Formula; Space group; Case; Functional; Remark; Result
TaW4Mo; P-3m1; -; GGA-PBEsol; -; "density of states within about 0.2 eV of the Fermi level 0.376 states/eV per atom; shear modulus (Hill average) 140.9 GPa; Young's modulus (Hill average) 365.5 GPa; elastic constant C11 479.7 GPa; elastic constant C12 202.1 GPa; elastic constant C13 214.4 GPa"
Na4FeO3; Cc; neutral vacant Na site (Va_{Na}) (site 1 of 4), 32-atom cell; optPBE-vdW; -; "net spin moment of the cell 15 μB; largest spin moment on one atom 3.309 μB"
PtAuGa2; Pmc21; (110) surface, 9.3 Å film; HSE; -; computed band gap 0.00 eV
Zr2IrPtSi2; Pmn21; (100)-oriented surface, 5.8 Å film; PET-OMAD-S (machine-learned potential); -; surface energy 2.44 J/m²
In4La2PtLi; Pm; -; r²SCAN; -; computed band gap 0.00 eV
AgNO3; R-3c; Hg substitutional on Ag (Hg_{Ag}), 1 in 6; HSE; -; "computed gap between filled and empty levels 1.000 eV; net spin moment of the cell 1 μB; largest spin moment on one atom 0.385 μB"
Pd6BBi2; Fm-3m; -; MGGAC; -; density of states within about 0.4 eV of the Fermi level 0.537 states/eV per atom
CaPt2AlGe; P4/nmm; neutral Ca on the Al site (Ca_{Al}), 30-atom cell; GGA-PBEsol; -; density of states within about 0.4 eV of the Fermi level 0.515 states/eV per atom
AgZn2AlSe4; I-42m; Sb substituting for Se, 1 in 16; r²SCAN; doubtful; "net spin moment of the cell 0.333 μB; largest spin moment on one atom 0.083 μB"
Ca4Cu2S3O3; C2; -; MACE-MPA-0 (machine-learned potential); -; volume 17.2 Å³ per atom
BeZn3Te4; P3m1; Al substituting for Be, 1 in 4; r²SCAN; -; "lattice constant a 4.287 Å; lattice constant c 13.93 Å; mean distance from the doped site to its 4 nearest neighbours 2.726 Å; change in volume per atom 2.079 %"
CdMg3S3Se; Amm2; -; r²SCAN; -; formation energy -1.40 eV per atom